DFT results

Calculations on Pb4SnS5 (space group I4/m, #87) with HISS yield a calculated minimum direct band gap of 0.678 eV. With HSE12, we obtain for the MgHg2SSe2(010) surface (space group Cmc2_1, #36) (10.9 Å film) a calculated minimum direct band gap of 2.091 eV. Calculations on HfSn4SSe9 (space group Cm, #8) with rev-vdW-DF2 yield a calculated minimum direct band gap of 0.658 eV. Calculations on the Sr2Sc2O5(010) surface (space group C2/m, #12) (6.2 Å film) with HSE yield a calculated minimum direct band gap of 3.955 eV. Calculations on the (001) surface of aragonite CaCO3 (space group Pnma) (4.0 Å film) with HISS yield a calculated minimum direct band gap of 6.279 eV. Calculations on the ordered Sn0.8Ge0.2Te(100) surface (space group I4, #79) (14.7 Å film) with DFT-LDA yield a calculated minimum direct band gap of 0.651 eV. With HSE, we obtain for a (100) film of SrTiN2 (about 10 Å thick, with Ge for the outermost Ti) a calculated minimum direct band gap of 1.852 eV. With HSE, we obtain for the LiCl2(100) surface (space group P-1, #2) (14.0 Å film) a calculated minimum direct band gap of 4.271 eV. Calculations on the ordered Rb0.5Na2.5As(010) surface (space group Immm, #71) (4.5 Å film) with sX-LDA yield a calculated minimum direct band gap of 0.597 eV. Calculations on the Mg2Zn3S4Te(11-20) surface (space group R3m, #160) (3.9 Å film) with r²SCAN yield a calculated minimum direct band gap of 3.149 eV. Calculations on the Na4CdAs2(11-20) surface (space group R-3m, #166) (7.7 Å film) with HISS yield a calculated minimum direct band gap of 0.968 eV. Calculations on KTiPSe5 (space group C2/m, #12) with HISS yield a calculated minimum direct band gap of 2.316 eV. Calculations on the BaMg2FeH8(10-10) surface (space group P-3m1, #164) (7.8 Å film) with HISS yield a calculated minimum direct band gap of 4.677 eV. Calculations on the K4ZnSb2(11-20) surface (space group R-3m, #166) (8.9 Å film) with r²SCAN+rVV10 yield a calculated minimum direct band gap of 0.675 eV. Calculations on the (010) surface of Cu2ZnSnSeTe3 (space group Cm) (12.7 Å film) with r²SCAN yield a calculated minimum direct band gap of 0.657 eV. With HISS, we obtain for Cs2Tl3Cl5 (space group C2/m, #12) a calculated minimum direct band gap of 4.236 eV.